Relaxed structures from a DFT study of In on Si's site in GeSi3 (P-4m2)

They can include metastable forms and reference structures, such as a clean host or a free molecule. Learned potentials proposed many of the starting structures, and made any amorphous part.

A periodic cell (Ge12InSi35, charge +1, net moment 2 μB), relaxed in HSE06:
48
Lattice="-3.8855 -7.7711 -5.4926 3.8855 -7.7711 5.4926 -7.7711 3.8855 5.4926" pbc="T T T"
Si -6.033 -5.833 -2.663
Si -1.975 -11.641 -1.441
Si -5.832 -7.792 -1.392
Si -1.906 -7.787 -1.37
Si -5.836 -3.872 -1.388
Si -1.914 -3.872 -1.373
Ge -3.877 -7.759 -0.009
Ge -7.775 -3.882 0.023
Ge -3.876 -3.894 -0.01
Si -3.896 -9.708 1.387
Si -0.02 -9.709 1.426
Si -7.744 -5.839 1.399
Si -3.869 -5.827 1.393
Si 0.003 -5.834 1.415
Si 0.022 -1.95 1.413
Si -7.694 -1.932 1.421
Si -3.853 -1.95 1.389
In 0.018 -13.591 1.453
Si -5.836 -9.707 2.732
Si -1.971 -9.708 2.746
Si 1.925 -9.742 2.732
Si -9.693 -5.797 2.728
Si -5.803 -5.814 2.735
Si -1.938 -5.829 2.749
Si -5.768 -1.949 2.745
Si -1.928 -1.945 2.735
Si -9.537 -1.946 2.835
Si -5.801 -11.654 4.069
Si -5.8 -7.765 4.071
Si -1.951 -7.77 4.093
Si 1.897 -7.788 4.054
Si -5.81 -3.889 4.092
Si -1.94 -3.886 4.083
Si -5.814 -0.003 4.085
Ge -7.789 -7.609 5.355
Ge -3.883 -7.772 5.506
Ge -0.012 -7.783 5.492
Ge -7.745 -3.887 5.502
Ge -3.877 -3.889 5.49
Ge -0.009 -3.875 5.488
Ge -7.746 -0.006 5.497
Ge -3.888 -0.01 5.504
Si -3.915 -5.826 6.889
Si -0.074 -5.828 6.874
Si -3.892 -1.957 6.89
Si -1.99 -5.839 8.229
Si -5.827 -1.944 8.229
Ge -3.908 -4.036 10.846

A periodic cell (Ge12InSi35, charge +1), relaxed in HSE06:
48
Lattice="-3.8855 -7.7711 -5.4926 3.8855 -7.7711 5.4926 -7.7711 3.8855 5.4926" pbc="T T T"
Si -5.992 -5.833 -2.658
Si -1.984 -11.639 -1.454
Si -5.861 -7.779 -1.355
Si -1.906 -7.776 -1.356
Si -5.867 -3.878 -1.359
Si -1.916 -3.86 -1.35
Ge -3.88 -7.756 -0.013
Ge -7.785 -3.868 0.031
Ge -3.885 -3.876 -0.01
Si -0.015 -9.775 1.431
Si -3.888 -9.71 1.379
Si -7.759 -5.827 1.414
Si -3.871 -5.818 1.388
Si -0.004 -5.83 1.423
Si -7.715 -1.929 1.435
Si -3.866 -1.947 1.414
Si 0.012 -1.879 1.441
In 0.005 -13.598 1.483
Si -5.827 -9.714 2.709
Si -1.967 -9.733 2.742
Si -9.695 -5.782 2.736
Si -5.8 -5.802 2.716
Si -1.946 -5.83 2.747
Si -9.549 -1.928 2.847
Si -5.788 -1.939 2.756
Si -1.937 -1.925 2.754
Si -5.788 -11.669 4.045
Si -5.788 -7.76 4.042
Si 1.892 -7.803 4.039
Si -1.936 -7.784 4.089
Si -5.814 -3.892 4.099
Si -1.929 -3.884 4.088
Si -5.82 0.008 4.105
Ge -7.772 -7.668 5.295
Ge -3.879 -7.782 5.484
Ge 0.001 -7.792 5.488
Ge -7.748 -3.911 5.506
Ge -3.873 -3.887 5.484
Ge 0.004 -3.89 5.488
Ge -7.753 0.035 5.508
Ge -3.896 -0.01 5.523
Si -3.898 -5.835 6.879
Si -0.049 -5.842 6.883
Si -3.899 -1.958 6.901
Si -5.831 -5.875 8.205
Si -1.963 -5.856 8.2
Si -5.835 -1.95 8.222
Ge -3.89 -3.999 10.78

A periodic cell (Ge12InSi35, net moment 1 μB), relaxed in DD-RSH-CAM:
48
Lattice="-3.8855 -7.7711 -5.4926 3.8855 -7.7711 5.4926 -7.7711 3.8855 5.4926" pbc="T T T"
Si -5.985 -5.834 -2.654
Si -1.972 -11.632 -1.455
Si -5.86 -7.782 -1.372
Si -1.903 -7.773 -1.367
Si -5.869 -3.879 -1.374
Si -1.91 -3.863 -1.361
Ge -3.882 -7.761 -0.01
Ge -7.788 -3.86 0.036
Ge -3.885 -3.877 -0.011
Si -3.89 -9.711 1.389
Si -0.016 -9.742 1.408
Si -7.761 -5.826 1.408
Si -3.868 -5.817 1.388
Si 0.002 -5.829 1.416
Si -7.724 -1.925 1.443
Si -3.856 -1.947 1.409
Si 0.02 -1.913 1.413
In 0.002 -13.598 1.452
Si -5.828 -9.715 2.728
Si -1.961 -9.729 2.743
Si -9.701 -5.787 2.737
Si -5.801 -5.803 2.717
Si -1.94 -5.83 2.747
Si 1.932 -5.837 2.746
Si -5.783 -1.938 2.749
Si -1.923 -1.93 2.747
Si -9.563 -1.927 2.855
Si -5.797 -11.679 4.042
Si 1.905 -7.811 4.037
Si -5.798 -7.75 4.037
Si -1.94 -7.782 4.081
Si -5.815 -3.885 4.086
Si -1.929 -3.883 4.079
Si -5.818 0.004 4.092
Ge -7.773 -7.66 5.333
Ge -3.885 -7.781 5.489
Ge 0.003 -7.788 5.489
Ge -7.746 -3.899 5.517
Ge -3.874 -3.888 5.488
Ge 0.006 -3.89 5.493
Ge -7.749 0.02 5.519
Ge -3.896 -0.019 5.527
Si -3.909 -5.836 6.883
Si -0.044 -5.845 6.888
Si -3.901 -1.962 6.911
Si -5.847 -5.869 8.21
Si -1.968 -5.852 8.201
Ge -3.892 -4 10.822

A periodic cell (Ge12InSi35, charge -1), relaxed in DD-RSH-CAM:
48
Lattice="-3.8855 -7.7711 -5.4926 3.8855 -7.7711 5.4926 -7.7711 3.8855 5.4926" pbc="T T T"
Si -5.984 -5.834 -2.646
Si -1.953 -11.62 -1.452
Si -5.863 -7.785 -1.378
Si -1.894 -7.77 -1.376
Si -5.877 -3.877 -1.378
Si -1.892 -3.866 -1.37
Ge -3.875 -11.659 -0.001
Ge -3.878 -7.767 -0.012
Ge 0.026 -7.765 0.038
Ge -7.801 -3.858 0.035
Ge -3.879 -3.877 -0.023
Ge 0.029 -3.886 0.042
In -0.002 -13.6 1.419
Si -3.894 -9.711 1.396
Si -0.017 -9.713 1.373
Si -7.762 -5.823 1.407
Si -3.862 -5.814 1.378
Si 0.008 -5.829 1.419
Si -7.73 -1.927 1.443
Si -3.851 -1.95 1.397
Si 0.022 -1.941 1.377
Si 1.909 -9.752 2.711
Si -5.833 -9.714 2.747
Si -1.951 -9.725 2.74
Si -9.716 -5.793 2.73
Si -5.793 -5.807 2.716
Si -5.779 -1.937 2.744
Si -1.913 -1.934 2.739
Si -1.939 -5.831 2.753
Si 1.933 -5.838 2.768
Si -9.575 -1.926 2.86
Si -5.819 -11.687 4.045
Si 1.926 -7.825 4.034
Si -5.815 -7.739 4.042
Si -1.941 -7.783 4.083
Si -5.821 -3.881 4.079
Si -1.933 -3.88 4.079
Si -5.821 -0.001 4.086
Ge -7.775 -7.661 5.379
Ge -3.892 -7.781 5.491
Ge 0.016 -7.785 5.483
Ge -3.882 -3.888 5.492
Ge -3.899 -0.02 5.53
Si -3.911 -5.839 6.884
Si -0.04 -5.846 6.884
Si -3.904 -1.961 6.916
Si -1.963 -5.848 8.205
Ge -3.897 -3.995 10.869

A periodic cell (Ge12InSi35, charge +1, net moment 2 μB), relaxed in DD-RSH-CAM:
48
Lattice="-3.8855 -7.7711 -5.4926 3.8855 -7.7711 5.4926 -7.7711 3.8855 5.4926" pbc="T T T"
Si -6.039 -5.834 -2.657
Si -1.975 -11.64 -1.447
Si -5.834 -7.794 -1.395
Si -1.905 -7.789 -1.373
Si -5.839 -3.871 -1.39
Si -1.913 -3.869 -1.377
Ge -3.878 -7.759 -0.01
Ge -7.776 -3.88 0.026
Ge -3.876 -3.894 -0.012
Si -3.897 -9.707 1.392
Si -0.023 -9.709 1.43
Si -7.744 -5.839 1.404
Si -3.867 -5.827 1.396
Si 0.002 -5.834 1.421
Si -3.849 -1.95 1.393
Si 0.024 -1.95 1.415
Si -7.691 -1.931 1.429
In 0.014 -13.59 1.454
Si -5.836 -9.706 2.733
Si -1.973 -9.708 2.747
Si 1.921 -9.743 2.73
Si -9.694 -5.797 2.726
Si -5.801 -5.813 2.732
Si -1.939 -5.829 2.75
Si -5.763 -1.949 2.744
Si -1.925 -1.946 2.734
Si -9.532 -1.945 2.841
Si 1.897 -7.789 4.048
Si -5.799 -11.655 4.062
Si -5.798 -7.762 4.064
Si -1.951 -7.77 4.089
Si -5.811 -3.889 4.087
Si -1.939 -3.885 4.078
Si -5.814 -0.002 4.079
Ge -7.787 -7.606 5.352
Ge -3.884 -7.772 5.507
Ge -0.011 -7.783 5.492
Ge -7.744 -3.887 5.504
Ge -3.877 -3.889 5.49
Ge -0.008 -3.875 5.488
Ge -7.743 -0.008 5.499
Ge -3.89 -0.013 5.506
Si -3.918 -5.825 6.894
Si -0.076 -5.828 6.879
Si -3.894 -1.958 6.898
Si -1.992 -5.84 8.226
Si -5.829 -1.944 8.231
Ge -3.906 -4.038 10.842

A periodic cell (Ge12InSi35, charge +1), relaxed in DD-RSH-CAM:
48
Lattice="-3.8855 -7.7711 -5.4926 3.8855 -7.7711 5.4926 -7.7711 3.8855 5.4926" pbc="T T T"
Si -5.999 -5.834 -2.656
Si -1.985 -11.637 -1.459
Si -5.862 -7.78 -1.358
Si -1.903 -7.777 -1.359
Si -5.868 -3.878 -1.362
Si -1.913 -3.857 -1.351
Ge -3.879 -7.757 -0.015
Ge -7.786 -3.867 0.034
Ge -3.885 -3.875 -0.011
Si -0.019 -9.775 1.435
Si -3.889 -9.709 1.382
Si -7.759 -5.827 1.418
Si -3.869 -5.818 1.391
Si -0.005 -5.83 1.426
Si -7.713 -1.928 1.441
Si -3.864 -1.947 1.417
Si 0.012 -1.878 1.443
In 0.007 -13.599 1.481
Si -5.827 -9.714 2.709
Si -1.97 -9.733 2.743
Si -9.695 -5.781 2.736
Si -5.799 -5.801 2.713
Si -1.945 -5.831 2.747
Si -5.785 -1.939 2.756
Si -1.935 -1.925 2.754
Si -9.543 -1.927 2.853
Si -5.785 -11.67 4.039
Si -5.786 -7.758 4.036
Si 1.89 -7.805 4.034
Si -1.937 -7.784 4.085
Si -5.814 -3.892 4.095
Si -1.929 -3.884 4.084
Si -5.82 0.008 4.101
Ge -7.771 -7.662 5.291
Ge -3.879 -7.783 5.486
Ge 0.001 -7.793 5.487
Ge -7.746 -3.911 5.508
Ge -3.872 -3.887 5.485
Ge 0.004 -3.889 5.488
Ge -7.751 0.035 5.511
Ge -3.897 -0.012 5.525
Si -3.903 -5.835 6.883
Si -0.051 -5.843 6.885
Si -3.9 -1.96 6.908
Si -5.835 -5.876 8.205
Si -1.966 -5.857 8.198
Si -5.837 -1.95 8.224
Ge -3.889 -4.005 10.776
